When orthorhombic LaNi2As2 (Imm2) is calculated with r2SCAN, the ΔHf is -0.90 eV/atom. When monoclinic holmium tantalate (HoTaO4) (P2/c) is calculated with r2SCAN, the ΔHf is -3.59 eV/atom. We ran r2SCAN+rVV10 on CsNiAl2Si (P4/nmm) and found that its ΔHf is -0.28 eV/atom. We ran r2SCAN on cubic SrLaAlTiO6 (F-43m) and found that its ΔHf is -3.54 eV/atom.